Simulation summary

| formula | symmetry | case | measured | method | result |
|---|---|---|---|---|---|
| W₃Se₅S | - | antimony-for-selenium substitution (site 2 of 3) in a sheet, 1 out of 20 | - | PBEsol | cell length a 5.627 Å; thickness between the outermost atoms 3.747 Å; mean dopant-site bond length (CN = 3) 2.762 Å; relative change in area per atom 0.035 % |
| orthorhombic ordered Sn₀.₅Ge₀.₅O₂ | #65 | chlorine-for-oxygen substitution (next to 2 Ge and 1 Sn), 1 out of 16 | - | PBEsol | cell length a 6.456 Å; unit cell dimension b 6.858 Å; unit-cell parameter c 3.139 Å; mean dopant-site bond length (CN = 3) 2.420 Å; relative change in mean atomic volume 7.280 % |
| hexagonal Hf₂S | #194 | - | a = 3.374, c = 11.788 Å (hexagonal), density = 11 g/cm³ (x-ray) | PBEsol | cell length a 3.347 Å; unit-cell parameter c 11.69 Å; theoretical density 11.39 g/cc; average nearest-neighbor distance 2.599 Å; shortest interatomic distance 2.599 Å |
| ZrTi3Si4 | Pm | Hf substituting for Zr, 1 in 4 | - | LDA | cell length a 5.020 Å; unit cell dimension b 3.632 Å; unit-cell parameter c 6.550 Å; mean dopant-site bond length (CN = 7) 2.671 Å; relative change in mean atomic volume -0.292 % |